Simulation summary

| formula | symmetry | method | ΔEf [eV/atom] |
|---|---|---|---|
| USeTe | #62 | PET-OMat-S (machine-learned potential) | -0.92 |